DFT results

NbAuAl (space group P63/mmc) / MACE-MPA-0 (machine-learned potential) (remark: without LO-TO splitting) / highest-frequency Γ mode without LO–TO splitting 257 cm-1
Ni2HfGe2 (space group I4/mmm) / SevenNet-0 (machine-learned potential) (remark: without LO-TO splitting) / highest-frequency Γ mode without LO–TO splitting 289 cm-1
AlGa2In2Sb5 (space group I-4m2) / DFT-PBEsol (remark: without LO-TO splitting) / highest-frequency Γ mode without LO–TO splitting 313 cm-1
CoAgCu (space group C2/m) / EAM (force field) (remark: without LO-TO splitting) / highest-frequency Γ mode without LO–TO splitting 252 cm-1
B3NTi3 (space group Cmcm) / DFT-PBEsol (remark: without LO-TO splitting) / highest-frequency Γ mode without LO–TO splitting 893 cm-1
Br2CsI (space group R-3m) / DFT-PBEsol (remark: without LO-TO splitting) / highest-frequency Γ mode without LO–TO splitting 168 cm-1
C2PS3Y6 (space group C2/m) / MACE-MPA-0 (machine-learned potential) (remark: without LO-TO splitting) / highest-frequency Γ mode without LO–TO splitting 389 cm-1
Ta2Co6B (space group Fm-3m) / MACE-MPA-0 (machine-learned potential) (remark: without LO-TO splitting) / highest-frequency Γ mode without LO–TO splitting 654 cm-1